Calculated properties

r²SCAN run on P on In's site near the interface of Al2O3 on In-terminated InP(001), 0.4 Å into the InP from interface 1, the upper cation-terminated (001) face of InP against Al2O3, at a site bonded to 3 O + 2 P (remark: one site in one model; shallow levels aren't counted; includes a wider rearrangement of the stack; a charge may be bound only by the small cell) finished: equilibrium trap charge state with the Fermi level at Ev of InP = 2 e, stable charge state for the Fermi level at the InP conduction band minimum = 0.00 e
HSE06 ΔSCF on r2SCAN+rVV10 geometries run on low-cristobalite SiO₂ (101) facet terminated by single silanols at 4.9/nm², C atom (in C6H18ClInSbSi2; bonded to 3 H and Si; one of 6 alike) of the adsorbed product of the step O-InCl2* + Sb(SiMe3)3 → O-InCl(Sb(SiMe3)2)* + SiMe3Cl (earlier: InCl3 monomer binds at O-H and loses Cl as HCl), adsorption density 0.61 nm⁻² (remark: its lab check passed, but had no case like this; the product may have lower forms; less sure, as electrons probably drifted into a level that the hole pulls down) finished: C 1s core ionization energy (relative to the vacuum level of the surface with no adsorbate, calibrated using one experimental peak) = 289.76 eV